r2SCAN gives InGaZnO$_{4}$:Tl (R3m, 25% substitution on the Ga site, [Tl] = 3.1×10²¹ cm⁻³) (crystal with Ga and Zn in separate layers, periodic array of neutral dopants, at the undoped r2SCAN lattice, site symmetry 3m) (remark: not checked against measurements) a mean nearest-neighbor distance of Tl of 2.119 Å, a shortest nearest-neighbor distance of Tl of 2.100 Å, a longest nearest-neighbor distance of Tl of 2.159 Å, a displacement of Tl from the lattice site of 0.06 Å and a mean nearest-neighbor distance of the replaced atom in the undoped host of 1.932 Å.
ωB97M-V/C-PCM//B3LYP-D4 gives the aqueous cleavage of the Ga-As bond of Ga(OH)2(H2O)-AsH2 (a cluster model of GaAs) by water (no further explicit waters, etchant at 1 mol/L, hydrolysis) (remark: this method missed its lab check; the metal has fewer neighbors than in many solids, so may react far more easily than its film; the metal may hold too few waters; ωB97M-V's barriers on metals are below measured ones) a Gibbs energy barrier at 25 °C (largest rise from the reactants or any minimum reached first) of 103.3 kJ/mol and a log10 of the Eyring rate per bond in s⁻¹ (25 °C, in pure water) of -5.3.
HSE06 predicts that the Hf–O complex (Hf$_\text{In}$–O$_\text{i}$) in indium gallium zinc oxide InGaZnO$_{4}$ in P2/m, #10 (Ga and Zn ordered in rows, charge 0, spin 1/2, on the In site with 6 O at a mean 2.19 Å, about Cs symmetry, nucleus: Hf with 7 O at 2.08 to 2.19 Å, part of the defect, 2.08 Å from the atom with the most spin) (remark: this charge is never the stable one; the isotropic part lacks core polarization) has a principal ¹⁷⁷Hf hyperfine value (smallest in size) of -27.6 MHz, a principal ¹⁷⁷Hf hyperfine value (middle in size) of -28.2 MHz and a principal ¹⁷⁷Hf hyperfine value (largest in size) of -30.7 MHz.
LDA gives the 8-formula-unit anatase TiO$_{2}$ cell containing 2 Nd_Ti and 1 oxygen vacancy (V_O) (stress-free P1 structure, lowest-energy arrangement identified, parent anatase axes, a ≤ b) (remark: the same calculation in PBEsol on the r2SCAN+rVV10 structure missed its lab check; the anatase cell is probably only metastable; the anatase cell is partly reconstructed) an optical permittivity along a of 5.29, an optical permittivity along b of 5.00 and an optical permittivity along c of 5.05.